DFT results

crystal  case  functional  remark  result
phenol adsorbed on bare Co(0001)  coverage 1.19 per nm², intact  rev-vdW-DF2  -  shortest bond from adsorbate C to surface Co 2.01 Å
CH$_3$CH$_2$CH$_2$ adsorbed on CoAl(110) exposing both Al and Co atoms  -  rev-vdW-DF2  -  shortest C–Co bond length between adsorbate and surface 2.18 Å; shortest C–Al bond length between adsorbate and surface 2.19 Å; largest C-C bond length inside the adsorbate 1.55 Å
SiH$_2$CH$_2$CHCH$_2$ adsorbed on CoSi(100) exposing both Co and Si atoms  -  rev-vdW-DF2  -  shortest C–Co bond length between adsorbate and surface 2.07 Å; shortest Si–Co bond length between adsorbate and surface 2.27 Å; shortest bond between an Si atom of the adsorbate and an Si atom of the surface 2.78 Å; shortest H–Co bond length between adsorbate and surface 1.58 Å; largest C-C bond length inside the adsorbate 1.50 Å; C–Si bond length in the adsorbate 1.91 Å
CO adsorbed on Si-terminated CoSi2(111) precovered with 8.1 O per nm²  1.12 nm² cell  rev-vdW-DF2  the surface itself rearranges; the layer rearranges into a lower form than its reference; the layer has a lower arrangement that the search missed; the search may have missed a lower arrangement of the layer; may include a further rebuilding of the surface  shortest C–Co bond length between adsorbate and surface 1.75 Å; C–O bond length in the adsorbate 1.16 Å